Simulation summary

With PBEsol, we obtain for trigonal ordered Cd0.75Zn0.25S0.5Te0.5 [P3m1] (at 6 GPa) (remark: doubtful: the gap is so narrow that the bands may be crossed or inverted) a calculated smallest direct gap of 0.117 eV.
Calculations on ZnAl2S4 [P-42m] with HSE06+BSE yield a refractive index at 589 nm with excitons of 2.445.